formula; symmetry; system; theory; result; observed
D022 vanadium trialuminide; -; -0.8% [100] uniaxial strain; MACE-MPA-0 (machine-learned potential); lowest zone-centre optic mode frequency (negative when imaginary) 196.9 1/cm; -
Ni4PdCo; #156; -; EAM (force field); lowest zone-centre optic mode frequency (negative when imaginary) 57.77 1/cm; -
Zn4Be4S7Se; #156; -; PET-OMat-S+D3(BJ) (machine-learned potential); lowest zone-centre optic mode frequency (negative when imaginary) 39.58 1/cm; -
ZnSiO3 (zinc metasilicate); #2; -; PBEsol; "lowest zone-centre optic mode frequency (negative when imaginary) 76.43 1/cm; ε_∞ (isotropic average) 3.003; directionally averaged long-wavelength refractive index 1.733"; ZnSiO3 (amorphous): refractive index 1.65 (at 589 nm)
H4PbNCl3; #146; shear strain of +2.25% between the [1-100] and [0001] directions; PBEsol; "lowest zone-centre optic mode frequency (negative when imaginary) 59.41 1/cm; ε_∞ (isotropic average) 3.640; directionally averaged long-wavelength refractive index 1.908"; -
Ti2ZrHfAs2; #107; P = 5 GPa; r²SCAN; lowest zone-centre optic mode frequency (negative when imaginary) 108.3 1/cm; -
KRbCsSb; #216; -; PBEsol; "lowest zone-centre optic mode frequency (negative when imaginary) 46.90 1/cm; refractive index difference n_e − n_o 0.000"; -
Cu5Si (pentacopper silicide); #155; -; MACE-MPA-0 (machine-learned potential); lowest zone-centre optic mode frequency (negative when imaginary) 97.37 1/cm; -
ZnHg4S3Se2; #160; constrained to the Cd4ZnS3Se2 lattice; r²SCAN; lowest zone-centre optic mode frequency (negative when imaginary) 13.19 1/cm; -
SnCu2Te3; #44; P = 1.5 GPa; PET-OMat-S (machine-learned potential); lowest zone-centre optic mode frequency (negative when imaginary) 40.56 1/cm; -
ZrTiPbS2; Cmcm; -; HSE06; lowest zone-centre optic mode frequency (negative when imaginary) -145.2 1/cm; -
ZnMg2S3; #193; -; PBEsol; "lowest zone-centre optic mode frequency (negative when imaginary) 84.79 1/cm; average κ_L at 300 K 4.700 W/m-K; phonon thermal conductivity perpendicular to the c-axis at 300 K 4.099 W/m-K; phonon thermal conductivity along the c-axis at 300 K 5.902 W/m-K; directionally averaged lattice thermal conductivity at 300 K without isotope scattering 4.828 W/m-K"; -